DFT results

Formula; Theory; Remark; Result
amorphous Hf88Zr12 oxide; r2SCAN with HSE06's shift; a learned potential made the glass; "computed Tauc bandgap Eg 5.31 eV; index of refraction at 633 nm 2.121"
amorphous Hf58Al42 oxynitride with 35% N; r2SCAN with HSE06's shift; a learned potential made the glass; "computed Tauc bandgap Eg 3.84 eV; index of refraction at 633 nm 2.181"
glassy Ti0.71Nb0.29O2.145; r2SCAN with HSE06's shift; a learned potential made the glass; "computed Tauc bandgap Eg 4.08 eV; index of refraction at 633 nm 2.368"
glassy Si0.54B0.35Al0.11O1.77; r2SCAN with HSE06's shift; a learned potential made the glass; "computed Tauc bandgap Eg 7.61 eV; index of refraction at 633 nm 1.469"
amorphous Ge21As13Se66; r2SCAN with HSE06's shift; "a learned potential made the glass; this method failed a lab check: Tauc gap, between like materials"; computed Tauc bandgap Eg 1.71 eV
glassy Ge37Sb5Se30Te28; r2SCAN with HSE06's shift; "a learned potential made the glass; this method failed a lab check: Tauc gap, between like materials"; computed Tauc bandgap Eg 0.791 eV
glassy Si0.68B0.23Al0.09O1.84; r2SCAN with HSE06's shift; a learned potential made the glass; "computed Tauc bandgap Eg 7.61 eV; index of refraction at 633 nm 1.468"
glassy As30Se11Te59; r2SCAN with HSE06's shift; "a learned potential made the glass; this method failed a lab check: Tauc gap, between like materials"; computed Tauc bandgap Eg 0.719 eV